DFT results

With LDA, we obtain for NaLaRuH6 (space group F-43m) a harmonic mean of the directional hole effective masses of 2.858 m₀.

Calculations on AgAuSn8 (space group C222) with HSE yield an electronic density of states near the Fermi level (within about 0.2 eV) of 0.406 states/eV per atom.